DFT results

1. monoclinic ZnSnGeO5 (No. 15): r²SCAN formation energy from the elements -1.79 eV atom⁻¹
2. orthorhombic TiCo3Al2 (No. 65), (010) surface plane, 6.1 Å thin film: r²SCAN average nearest-neighbor distance ⟨d_NN⟩ 2.437 angstrom, slab thickness between the outermost nuclei 4.224 angstrom, separation of the closest pair of atoms 2.383 angstrom